Calculated properties

r2SCAN's bands fitted to HSE06's (with spin-orbit coupling) predicts that Ca2FeH6Pd (space group C2/m) has a band gap (+) or band overlap (−) of the band structure used, in HSE06 with SOC of 1.71 eV.